NiMoHfSi2 (I-4m2) was studied in GAM, where its density of states within about 0.2 eV of the Fermi level equals 0.630 states/eV per atom.